First-principles data

| crystal | case | theory | remark | solution energy (taking up rock-salt SrO and giving off hexagonal La2O3) [eV per Sr] | change in the vacuum level difference across the slab relative to the undoped slab (surface closer to the dopants minus surface farther away) [eV] |
|---|---|---|---|---|---|
| free-standing 6-cation-layer film of hexagonal P-3m1 La$_2$O$_3$ with (0001) faces | Miller indices for a 3.9 × 3.9 × 6.1 Å cell, 2×2 supercell, unpassivated, 2 Sr_La + 1 V_O per 53 Å² cell, dopants in the surface cation layer | LDA on r²SCAN+rVV10 geometries | not checked against measurements | 0.383 | -0.24 |